1. gallium(III) nitride, Zn_Ga–As_N center, charge -1, atom: As with 3 Ga at 2.24 to 2.25 Å and 1 Zn at 2.26 Å, part of the defect: PBEsol ΔSCF on r²SCAN geometries (remark: such values missed their lab check) core-level As 3d binding-energy shift (relative to As on Ga's site at charge +2) -5.43 eV
2. gallium(III) arsenide, point defect Be_Ga, charge -1, atom: As with 1 Be at 2.30 Å and 3 Ga at 2.45 Å, 2.3 Å from the defect: PBEsol ΔSCF on r²SCAN geometries (remark: such values missed their lab check; one k-point can split like atoms by about 0.3 eV) core-level As 3d binding-energy shift (relative to the perfect crystal) -0.41 eV